First-principles data

SnPbZrTiO6 [Pmm2] | SevenNet-0 (machine-learned potential) | volume 14.4 Å³ per atom
palladium monoselenide(11-20) surface [P63/mmc], 3.8 Å film | GGA-PBE (remark: doubtful: it includes the strain energy of another functional's geometry) | surface energy 0.40 J/m²